Within ωB97M-V//r²SCAN+rVV10, F2/fluorinated w-ZnO(10-10) (11.9 F nm⁻²) (adsorbed as the whole molecule, 0.75 per square nanometre) (remark: not checked against measurements; the surface is metastable, as it has a lower form; at best metastable, as a reacted form is lower in r2SCAN+rVV10) is found to have a binding energy to the surface (negative if bound) of -0.16 eV. Within r²SCAN, Al solute at the Σ3 (112)[1-10] STGB in fcc Cu (substitutional at the most compressed Cu site, one solute per 0.63 nm²) (remark: this method missed its lab check) is found to have a segregation energy relative to a substitutional site in bulk Cu (negative = favorable segregation) of 0.08 eV. Within DFT-LDA, wurtzite AlN with In on 33.3% of the cation sites ((0001) film at -2% biaxial strain, one quasi-random Al32In16N48 cell) (remark: not checked against measurements) is found to have an ε_⊥(0) relative to c at fixed strain of 9.07 and a static relative permittivity ε_r along c at constant strain of 10.36. Si-doped InAs (F-43m, 6.25% of In sites substituted, 1.1×10²¹ cm⁻³) (neutral dopants in a periodic supercell, undoped r2SCAN+rVV10 lattice parameters) was studied in r²SCAN (remark: the same calculation in HSE06 missed its lab check), where its [m_opt(SOC) − m_opt(no SOC)]/m_opt(no SOC) for the rigid-band pristine host with the same number of electrons equals 0.0 %. Within r²SCAN+rVV10, orthorhombic antipolar Hf0.5Zr0.5O2 (space group No. 61, Pbca) containing erbium on 6.25% of its cation sites and charge-balancing oxygen vacancies on 1.56% of its O sites (relaxed lattice parameters and positions (zero stress), one Hf15Zr15Er2O63 SQS, no configurational averaging) (remark: not checked against measurements) is found to have a shortest axis of the pseudocubic unit cell of 5.027 angstrom, a middle pseudocubic lattice parameter of 5.092 angstrom and a max(a_pc, b_pc, c_pc) of 5.251 angstrom. A surface Ni atom (bonded to 4 Si, and to C of the adsorbate; 0.1 Å above the adsorbate-free surface's top heavy atom) beside intact adsorbed Co(CO)3(NO) on pristine NiSi(010) in the Pnma setting with b as the smallest lattice parameter (at a coverage of 0.89/nm²) was studied in PBEsol ΔSCF on r²SCAN+rVV10 geometries (remark: its lab check passed, but had no case like this; the thin slab distorts; the surface is metastable, as it has a lower form; partly dissociated, with a bond stretched by over 18%; its calibration, in a metal, may not carry over; a bond of the surface opens), where its Fermi-referenced Ni 2p3/2 XPS binding energy calibrated to a single measured peak equals 853.24 eV. the reaction Rh(MeCp)(chd)* + O* → Rh(MeCp)* + cyclo[CH(O)CHCH2CH2CHCH]* on Rh(211) (chd: 1,3-cyclohexadiene) was studied in optB88-vdW//rev-vdW-DF2 (remark: this method puts whole depositions too far uphill), where its ΔE of reaction with adsorbates at infinite separation equals -0.77 eV. the gas-phase reaction Pt(CH2CHCH2)2 → PtH(CH2CHCH2) + CH2CCH2 was studied in RPBE//PBE0-D3(BJ) (remark: the same calculation in ωB97M-V missed its lab check on main-group barriers; the saddle lies below the separated products; a bond opens before this saddle, over an unknown barrier), where its enthalpy of activation at 298 K for a single step equals 116.0 kJ mol⁻¹.